{"compound": "CaAu2Zn5", "space_group": "Immm", "system": "(010) facet, 11.1 Å thin film", "method": "HISS", "average DOS within approximately ±0.2 eV of the Fermi level [states/eV per atom]": 0.323}
{"compound": "U2SbN2", "space_group": "P-3m1", "method": "HSE", "net magnetic moment μ [μB per atom]": 0.6}
{"compound": "Zr6BI12", "space_group": "R-3", "method": "HISS", "average DOS within approximately ±0.4 eV of the Fermi level [states/eV per atom]": 0.148}
{"compound": "alpha′-Ag3In", "space_group": "Pm-3m", "system": "platinum dopant on an indium site, 1-in-8 replacement", "method": "SG4", "average DOS within approximately ±0.4 eV of the Fermi level [states/eV per atom]": 0.295}
{"compound": "VSe2", "system": "Cl substituting for Se in a sheet, 1 in 24", "method": "GGA-PBEsol", "remark": "doubtful: the moment doesn't fit the electron count, so bands are partly filled on this k-mesh", "net spin magnetic moment per cell [μB]": 10.68, "maximum local spin moment [μB]": 0.832}
{"compound": "SrSnO3", "space_group": "Cmcm", "system": "(110) facet, 12.2 Å thin film", "method": "HISS", "remark": "doubtful: it includes the strain energy of another functional's geometry", "specific surface energy [J/m2]": 1.2}
{"compound": "211 MAX phase Nb2AlC", "method": "vdW-DF-C09", "average DOS within approximately ±0.4 eV of the Fermi level [states/eV per atom]": 0.376}
{"compound": "SrPt2CuSi2", "space_group": "P-3m1", "method": "r2SCAN+SOC", "average DOS within approximately ±0.2 eV of the Fermi level [states/eV per atom]": 0.332}
{"compound": "Sc3Cu4Si4", "space_group": "C2/m", "system": "germanium dopant on a silicon site (3-fold site), 1-in-12 replacement", "method": "LDA", "average DOS within approximately ±0.4 eV of the Fermi level [states/eV per atom]": 0.266}
{"compound": "PtSi2", "space_group": "Pnnm", "system": "aluminum dopant on a silicon site, 1-in-16 replacement", "method": "r²SCAN", "substitutional energy [eV]": 0.0}
{"compound": "Ta4N5", "space_group": "I4/m", "system": "boron dopant on a nitrogen site (5-fold site), 1-in-20 replacement", "method": "r²SCAN", "lattice constant a [Å]": 6.891, "c-axis lattice parameter [Å]": 4.271, "⟨d⟩ from the doped site to its 5 NNs [Å]": 2.170, "volume change per atom [%]": 0.892}
{"compound": "ZrOTe", "space_group": "P4/nmm", "system": "antimony dopant on a tellurium site, 1-in-8 replacement", "method": "HSE06+D3(BJ)", "calculated largest energy gap near the Fermi level [eV]": 0.571, "calculated gap between the highest occupied and lowest unoccupied levels [eV]": 0.000}